DFT results

formula & symmetry & method & result & experimental value \\
\hline
InGaO3 & No. 161 & HSE06@PBE & calculated direct band gap 3.009 eV & InGaO3 (β-Ga2O3 type, C2/m): band gap = 3.3 eV (approximate) \\
GaCuSSe & No. 25 & MS2 & calculated E_g 0.2 eV & GaCuSSe (I-42d): optical gap = 1.92 eV (absorption) \\